rev-vdW-DF2 gives TaWMo2S8 in Pm a DOS near E_F (about ±0.4 eV) of 0.250 states/eV per atom.

HSE06 gives Li substituting for Au (8-fold site) in MgAu6 in P4/mmm (1 in 24) a DOS near E_F (about ±0.4 eV) of 0.239 states/eV per atom.

PBEsol gives C-site N (3-fold site) in Y₂Cr₂C₃ in C2/m (1 in 12) a DOS near E_F (about ±0.4 eV) of 0.607 states/eV per atom.

HSE06 predicts that Mo₃Si₄ in I4/mmm has a DOS near E_F (about ±0.4 eV) of 0.214 states/eV per atom.

PBEsol predicts that a neutral vacancy on the Si sublattice (site 3 of 4) in SnGeSi₄ in P3̄m1 (36-atom cell) has a DOS near E_F (about ±0.4 eV) of 0.198 states/eV per atom.

r2SCAN+D3(BJ) gives a neutral interstitial F atom in ordered WVS₂.₅Se₁.₅ in P3m1 (36-atom cell) a DOS near E_F (about ±0.4 eV) of 0.195 states/eV per atom, a near-E_F spin polarization of -44.81 %, a total magnetic moment per cell of 4.403 μB and a max. atomic spin moment m_s of 0.965 μB.

rMS-RPBEl predicts that NbWRu2Co4 in P4mm has a DOS near E_F (about ±0.4 eV) of 0.744 states/eV per atom.

MGGAC predicts that Fe₆BGe₂ in P6̄2m has a DOS near E_F (about ±0.4 eV) of 0.435 states/eV per atom, a near-E_F spin polarization of -63.92 % and a max. atomic spin moment m_s of 2.535 μB.